Crystal  Space group  Case  Method  Remark  Energy of formation [eV]
rhombohedral Co₈TaTi₃  R3m  neutral cobalt vacancy defect (site 2 of 4), 36-atom supercell, referenced to the pure elements  r2SCAN meta-GGA  doubtful  2.04
tetragonal ZnBeTe₂  P4̄m2  neutral hydrogen interstitial defect, 32-atom supercell, referenced to the pure elements  HSE06 hybrid DFT  doubtful: it includes the strain energy of another functional's geometry  1.85
monoclinic AlGa₄In₃Sb₈  Cm  neutral gallium vacancy defect (site 1 of 4), 48-atom supercell, referenced to the pure elements  mBEEF  doubtful: it includes the strain energy of another functional's geometry  2.71
hexagonal Zr₃Hf₂Sb₃  P6₃/mcm  neutral hydrogen interstitial defect, 32-atom supercell, referenced to the pure elements  DFT (PBEsol)  -  -0.98